First-principles data

Task: estimate the rev-vdW-DF2//ωB97M-V result for the gas-phase reaction cyclo[CH2CH2CH2CH2CH2CH2] → cyclo[CH2CH2CH2CH2CHCH] + H2 (remark: the same calculation in ωB97M-V missed its lab check on main-group barriers).
Answer: transition-state enthalpy relative to reactants at 298 K, one step 455.0 kJ mol⁻¹

Task: estimate the PBE0-D3(BJ) result for the gas-phase reaction NiI2 + NH3 → NiI(NH2) + HI (remark: not checked against measurements; the saddle lies below the separated products; the barrier from the reactants' complex may be much higher).
Answer: ΔH‡ (298 K), one step, relative to separated reactants 84.6 kJ mol⁻¹ and entropic term ΔS‡ of the one-step barrier at 298 K and 1 bar, measured from separated reactants -110 J/(mol K)

Q: What does PW6B95-D3(BJ)//ωB97X-D3(BJ) give for the gas-phase reaction MoO2Br2 + Si(OH)2(OSiH3)2 → MoO(OSi(OH)(OSiH3)2)(OH)Br2 (second reactant: a molecular model of a geminal silanol; surface modeled: silica) (remark: not checked against measurements)?
A: The ΔH‡ (298 K, singlet path, vs. separated reactants) is 48.9 kJ mol⁻¹.

Task: estimate the ωB97M(2)//PBE0-D3(BJ) result for the gas-phase reaction SiH3Cl + H2O → SiH3(OH) + HCl (remark: not checked against measurements; the barrier from the reactants' complex may be much higher).
Answer: ΔH‡ (298 K), one step, relative to separated reactants 86.1 kJ mol⁻¹

Task: estimate the ωB97M-V//ωB97X-D3(BJ) (ωB97X-V for some structures) result for the addition reaction WOF₄ + CH₃OH → W(CH₃O)(OH)F₄ in the gas phase (remark: not checked against measurements).
Answer: ΔH‡ (298 K, singlet path, vs. separated reactants) 46.6 kJ mol⁻¹

Q: What does ωB97M-V//ωB97X-D3(BJ) give for gas-phase silyl group transfer between HfF₄ and SiH₄ producing Hf(SiH₃)F₃ and HF (remark: not checked against measurements; the saddle lies below the separated products)?
A: The ΔH‡ (298 K, singlet path, vs. separated reactants) is 200.1 kJ mol⁻¹.

Q: What does PBE0-D3(BJ)//ωB97X-D3(BJ) give for the gas-phase formation of Sn(C₂H₅)Cl₃ and Zn(C₂H₅)Cl from SnCl₄ and Zn(C₂H₅)₂ via ligand exchange (remark: not checked against measurements)?
A: The ΔH‡ (298 K, singlet path, vs. separated reactants) is 4.5 kJ mol⁻¹.

Q: What does r2SCAN-D4//ωB97X-D3(BJ) give for gas-phase silyl group transfer between BBr₃ and SiH₄ producing BBr₂SiH₃ and HBr (remark: not checked against measurements)?
A: The ΔH‡ (298 K, singlet path, vs. separated reactants) is 129.4 kJ mol⁻¹.

Q: What does PW6B95-D3(BJ)//ωB97X-D3(BJ) give for the gas-phase reaction Si(CH3)3(NHSi(CH3)3) + Si(NH2)(OSiH3)3 → Si(CH3)3(NHSi(OSiH3)3) + Si(CH3)3(NH2) (second reactant: a molecular model of an amino group on oxide; surface modeled: silicon oxynitride) (remark: not checked against measurements)?
A: The ΔH‡ (298 K, singlet path, vs. separated reactants) is 125.8 kJ mol⁻¹.

Q: What does PBE0-D3(BJ) give for the gas-phase reaction In(OEt)3 → InH(OEt)2 + MeCHO (remark: not checked against measurements)?
A: The H_TS − H_reactants at 298 K, single step is 121.4 kJ mol⁻¹ and the activation entropy ΔS‡ at T = 298 K and p = 1 bar for a single step is -3 J/(mol K).

Task: estimate the ωB97M-V//PBE0-D3(BJ) result for the gas-phase reaction Zr(NMe2)4 + NH3 → Zr(NH2)(NMe2)3 + HNMe2 (remark: not checked against measurements; the barrier from the reactants' complex may be much higher).
Answer: ΔH‡ (298 K), one step, relative to separated reactants 9.2 kJ mol⁻¹, G_TS − ΣG(separated reactants) at 298 K and 1 bar, one step 60 kJ mol⁻¹, G_TS − ΣG(separated reactants) at 500 K and 1 bar, one step 92 kJ mol⁻¹ and G_TS − ΣG(separated reactants) at 700 K and 1 bar, one step 124 kJ mol⁻¹

Q: What does CCSD(T)//PBE0-D3(BJ) give for the gas-phase reaction TeHPh → Te + C6H6 (remark: not checked against measurements; the products need a change of spin)?
A: The H_TS − H_reactants at 298 K, single step is 131.5 kJ mol⁻¹.